When the (010) facet of TiPdSi₂ (space group Pmc2₁) (4.8-Å-thick slab) is calculated with AM05, the calculated band gap is 0.19 eV.
We ran PBE on the (100) surface of WMo (space group Cmmm) (9.5 Å film) and found that its calculated band gap is 0.00 eV.
When a sheet of W2Se3Te is calculated with HSE06@PBE, the calculated band gap is 1.85 eV.
We ran HSE06 on the (110) facet of 3C-SiC (space group F-43m) (H-terminated 13.9 Å slab) and found that its calculated band gap is 2.60 eV. As measured, bulk SiC (β (cubic, diamond-type), F-43m) has a band gap of 2.2 eV.
When Sr2Pd4As2BiP (space group P4mm) is calculated with r²SCAN, the calculated band gap is 0.00 eV.
We ran HSE06 on the (11-20) facet of ordered Na₀.₅Li₂.₅P (space group P3m1) (4.3-Å-thick slab) and found that its calculated band gap is 1.20 eV.
When the (11-20) facet of HfSiC₂ (space group P6₃mc) (8.3-Å-thick slab) is calculated with PBE, the calculated band gap is 1.08 eV.
We ran PBE on the (010) facet of Hg₂ZnTe₃ (space group Imm2) (6.9-Å-thick slab) and found that its calculated band gap is 0.99 eV.
We ran r²SCAN on Hf₂TiNbO₈ (space group I-4m2) and found that its calculated band gap is 0.00 eV.
When the (001) surface of ScInN2 (space group I41/amd) (4.5 Å film) is calculated with PBEsol (remark: doubtful: the gap is so narrow that the bands may be crossed or inverted), the calculated band gap is 0.04 eV.
We ran WC on ordered Al₀.₇₅Ga₀.₂₅P (space group P-43m) and found that its calculated band gap is 1.51 eV.
When a 2D sheet of Mg₂Zn₂Br₇Cl is calculated with HSE03, the calculated band gap is 4.82 eV.